Computed values

At the HSE06 hybrid DFT level, NaB12CP (Ima2) shows a calculated direct gap E_g^dir of 3.83 eV and a calculated E_gap with SO coupling of 3.40 eV.

According to r2SCAN+rVV10, C10H10Br4Cl2N2O2U (P-1) has a principal EFG component V_zz at the O site of 0.24 ×10²¹ V/m², an EFG asymmetry (O) of 0.20, a magnitude of the O quadrupole coupling constant of 0.148 MHz, a highest NQR transition frequency for O of 0.044 MHz, a principal EFG component V_zz at the Cl site of 35.7 ×10²¹ V/m² and an EFG asymmetry (Cl) of 0.26.